First-principles data

| Formula | Space group | Theory | Result |
|---|---|---|---|
| monoclinic FeNi4Zn | C2/m | r²SCAN | Fe-3d N(E_F) per eV per Fe atom 0.58; Ni-3d N(E_F) per eV per Ni atom 0.99; Zn-3d N(E_F) per eV per Zn atom 0.022 |
| hexagonal La3CoIn | P63/mmc | r²SCAN | La-5d N(E_F) per eV per La atom 0.76; La-4f N(E_F) per eV per La atom 0.10; Co-3d N(E_F) per eV per Co atom 0.18; In-5s N(E_F) per eV per In atom 0.043; In-5p N(E_F) per eV per In atom 0.34 |
| monoclinic Sc2Co2Ge | C2/c | r²SCAN | Sc-3d N(E_F) per eV per Sc atom 0.38; Co-3d N(E_F) per eV per Co atom 0.34; Ge-4s N(E_F) per eV per Ge atom 0.014; Ge-4p N(E_F) per eV per Ge atom 0.20 |
| orthorhombic SrCaGe2 | Pmc21 | r²SCAN | Sr-4d N(E_F) per eV per Sr atom 0.44; Ca-3d N(E_F) per eV per Ca atom 0.28; Ge-4s N(E_F) per eV per Ge atom 0.025; Ge-4p N(E_F) per eV per Ge atom 0.18 |
| Ca3Pd2Au4 | C2/m | r²SCAN | Ca-3d N(E_F) per eV per Ca atom 0.29; Pd-4d N(E_F) per eV per Pd atom 0.23; Au-5d N(E_F) per eV per Au atom 0.087 |
| V6FeNi | Pm-3 | r²SCAN | V-3d N(E_F) per eV per V atom 0.68; Fe-3d N(E_F) per eV per Fe atom 0.38; Ni-3d N(E_F) per eV per Ni atom 0.66 |
| cubic Ag3Bi4O12 | Im-3 | r²SCAN | Ag-4d N(E_F) per eV per Ag atom 0.25; Bi-6s N(E_F) per eV per Bi atom 0.17; Bi-6p N(E_F) per eV per Bi atom 0.053; O-2p N(E_F) per eV per O atom 0.22 |
| orthorhombic BaAu10Bi | Pmmm | r²SCAN | Ba-5d N(E_F) per eV per Ba atom 0.33; Au-5d N(E_F) per eV per Au atom 0.079; Bi-6s N(E_F) per eV per Bi atom 0.009; Bi-6p N(E_F) per eV per Bi atom 1.27 |
| cubic TmCu2In | Fm-3m | r²SCAN | Tm-5d N(E_F) per eV per Tm atom 0.66; Cu-3d N(E_F) per eV per Cu atom 0.083; In-5s N(E_F) per eV per In atom 0.016; In-5p N(E_F) per eV per In atom 0.30 |
| tetragonal La2ScPd3Al4 | P-4m2 | r²SCAN | La-5d N(E_F) per eV per La atom 1.00; La-4f N(E_F) per eV per La atom 0.11; Sc-3d N(E_F) per eV per Sc atom 1.25; Pd-4d N(E_F) per eV per Pd atom 0.25; Al-3p N(E_F) per eV per Al atom 0.72 |
| hexagonal BaNi3Ge2 | P63/mmc | r²SCAN | Ba-5d N(E_F) per eV per Ba atom 0.52; Ni-3d N(E_F) per eV per Ni atom 0.61; Ge-4s N(E_F) per eV per Ge atom 0.036; Ge-4p N(E_F) per eV per Ge atom 0.31 |
| orthorhombic CoNi3 | Pmm2 | r²SCAN | Co-3d N(E_F) per eV per Co atom 1.09; Ni-3d N(E_F) per eV per Ni atom 1.27 |
| orthorhombic TiCoSn | Pnma | r²SCAN | Ti-3d N(E_F) per eV per Ti atom 0.71; Co-3d N(E_F) per eV per Co atom 0.53; Sn-5s N(E_F) per eV per Sn atom 0.006; Sn-5p N(E_F) per eV per Sn atom 0.13 |
| U3NiRu2Al3 | P-62m | r²SCAN | U-6d N(E_F) per eV per U atom 0.22; U-5f N(E_F) per eV per U atom 0.65; Ni-3d N(E_F) per eV per Ni atom 0.11; Ru-4d N(E_F) per eV per Ru atom 0.18; Al-3p N(E_F) per eV per Al atom 0.15 |
| hexagonal Y3Ag3Ge2Si | P-62m | r²SCAN | Y-4d N(E_F) per eV per Y atom 0.21; Ag-4d N(E_F) per eV per Ag atom 0.014; Ge-4s N(E_F) per eV per Ge atom 0.002; Ge-4p N(E_F) per eV per Ge atom 0.023; Si-3p N(E_F) per eV per Si atom 0.14 |
| cubic HfPtZn2 | F-43m | r²SCAN | Hf-5d N(E_F) per eV per Hf atom 1.01; Pt-5d N(E_F) per eV per Pt atom 0.21; Zn-3d N(E_F) per eV per Zn atom 0.014 |
| orthorhombic CaIrZn3 | Cmcm | r²SCAN | Ca-3d N(E_F) per eV per Ca atom 0.43; Ir-5d N(E_F) per eV per Ir atom 0.90; Zn-3d N(E_F) per eV per Zn atom 0.013 |
| cubic YVFe4 | F-43m | r²SCAN | Y-4d N(E_F) per eV per Y atom 0.40; V-3d N(E_F) per eV per V atom 0.92; Fe-3d N(E_F) per eV per Fe atom 0.58 |
| monoclinic Y6PdAs2Se3 | C2/m | r²SCAN | Y-4d N(E_F) per eV per Y atom 0.77; Pd-4d N(E_F) per eV per Pd atom 0.097; As-4s N(E_F) per eV per As atom 0.004; As-4p N(E_F) per eV per As atom 0.076; Se-4p N(E_F) per eV per Se atom 0.069 |
| tetragonal MnRhZn2 | I4/mmm | r²SCAN | Mn-3d N(E_F) per eV per Mn atom 0.22; Rh-4d N(E_F) per eV per Rh atom 0.36; Zn-3d N(E_F) per eV per Zn atom 0.008 |
| Dy3S4 | I-43d | r²SCAN | Dy-5d N(E_F) per eV per Dy atom 1.11; S-3p N(E_F) per eV per S atom 0.10 |
| orthorhombic Pa2S3 | Pnma | r²SCAN | Pa-6d N(E_F) per eV per Pa atom 0.27; Pa-5f N(E_F) per eV per Pa atom 0.95; S-3p N(E_F) per eV per S atom 0.024 |
| Ti2Pt9Cu | P4/mmm | r²SCAN | Ti-3d N(E_F) per eV per Ti atom 0.50; Pt-5d N(E_F) per eV per Pt atom 0.81; Cu-3d N(E_F) per eV per Cu atom 0.54 |
| tetragonal V5GeSi2 | I4/mcm | r²SCAN | V-3d N(E_F) per eV per V atom 0.80; Ge-4s N(E_F) per eV per Ge atom 0.004; Ge-4p N(E_F) per eV per Ge atom 0.054; Si-3p N(E_F) per eV per Si atom 0.059 |
| rhombohedral Zr2WAl3 | R-3m | r²SCAN | Zr-4d N(E_F) per eV per Zr atom 1.23; W-5d N(E_F) per eV per W atom 0.76; Al-3p N(E_F) per eV per Al atom 0.17 |
| hexagonal HfRuP | - | r²SCAN | Hf-5d N(E_F) per eV per Hf atom 0.86; Ru-4d N(E_F) per eV per Ru atom 0.87; P-3p N(E_F) per eV per P atom 0.20 |
| cubic Sr2Ru2O7 | Fd-3m | r²SCAN | Sr-4d N(E_F) per eV per Sr atom 0.053; Ru-4d N(E_F) per eV per Ru atom 0.33; O-2p N(E_F) per eV per O atom 0.22 |
| hexagonal Zr6RhTe2 | P-62m | r²SCAN | Zr-4d N(E_F) per eV per Zr atom 0.77; Rh-4d N(E_F) per eV per Rh atom 0.25; Te-5s N(E_F) per eV per Te atom 0.009; Te-5p N(E_F) per eV per Te atom 0.040 |
| HfPtAu | I4mm | r²SCAN | Hf-5d N(E_F) per eV per Hf atom 0.44; Pt-5d N(E_F) per eV per Pt atom 0.13; Au-5d N(E_F) per eV per Au atom 0.030 |
| tetragonal TaMoPt2 | I4/mmm | r²SCAN | Ta-5d N(E_F) per eV per Ta atom 0.40; Mo-4d N(E_F) per eV per Mo atom 1.17; Pt-5d N(E_F) per eV per Pt atom 0.47 |
| monoclinic Mg3In2Sn2 | C2/m | r²SCAN | In-5s N(E_F) per eV per In atom 0.13; In-5p N(E_F) per eV per In atom 0.32; Sn-5s N(E_F) per eV per Sn atom 0.035; Sn-5p N(E_F) per eV per Sn atom 0.49 |
| tetragonal Au2InAl3 | P-4m2 | r²SCAN | Au-5d N(E_F) per eV per Au atom 0.050; In-5s N(E_F) per eV per In atom 0.034; In-5p N(E_F) per eV per In atom 0.32; Al-3p N(E_F) per eV per Al atom 0.30 |